DFT results

| Formula | Space group | Method | Electronic DOS in a window of about ±0.2 eV centered on the Fermi energy [states/eV per atom] |
|---|---|---|---|
| orthorhombic HfSnSe4 | Cmmm, no. 65 | DFT-PBEsol | 0.184 |